Simulation summary

Sr2TiMnO6 (P4/mmm, tetragonal), (001)-plane biaxial strain: -1.6% | DFT-PBE (remark: not the ground state) | calculated band gap 0.00 eV
Be3CdO4 (Pm, monoclinic), (001)-plane biaxial strain: +1.5% | HSE06@PBE (remark: doubtful: the step to a band edge, which was taken from another method's bands, may not hold here) | calculated band gap 3.43 eV
Mg2ZrO4 (Fd-3m, cubic) | PBE0 | calculated band gap 6.79 eV
Cu6GaGe (Pmm2, orthorhombic) | LDA (VWN) | calculated band gap 0.00 eV
Cu2InAlO4 (R-3m, rhombohedral), [0001] axis strained uniaxially by +2% | LDA+U | calculated band gap 0.84 eV
Li3RuC4 (Immm), on the lattice of Sc3RuC4 | vdW-DF | calculated band gap 0.00 eV
PdPt2Se3 (Cmc21, orthorhombic), using the PdPt2Te3 cell parameters | DFT-PBE | calculated band gap 0.00 eV
barium chloride (P-62m, hexagonal), -3% strain along the [0001] axis, no transverse cell relaxation | PBE0@PBE | calculated band gap 6.46 eV
Zn2LaTaN4 (I-4m2, tetragonal), at 6 GPa | WC | calculated band gap 0.00 eV
B1 lead(II) selenide | B3PW91 | calculated band gap 1.20 eV [lab value: band gap = 0.27 eV (approximate)]
V2TaNbO8 (Immm, orthorhombic), [001] axis strained uniaxially by +0.8% | DFT-PBE | calculated band gap 0.00 eV
Mg4Ir10CoNiB4 (P4/m, tetragonal), under biaxial strain of -3.6% in the (001) plane, other dimensions fixed | DFT-PBEsol | calculated band gap 0.00 eV
Li2TaAsO6 (P4/m, tetragonal), using the Li2TaNbO6 cell parameters | hybrid DFT (HSE06) | calculated band gap 1.49 eV
wurtzite AlSb (P63mc), -4.5% biaxial strain in the (0001) plane, other dimensions held | GW (G₀W₀@PBEsol) | calculated band gap 1.39 eV [lab value: unstrained AlSb (F-43m): band gap = 1.62 eV (300 K)]
InGaO3 (C2/m), at 4 GPa | HSE06@PBE | calculated band gap 3.23 eV [lab value: InGaO3 (β-Ga2O3 type, C2/m) at ambient pressure: band gap = 3.3 eV (approximate)]
MnPd2Li (Fm-3m, cubic) | DFT-PBEsol | calculated band gap 0.00 eV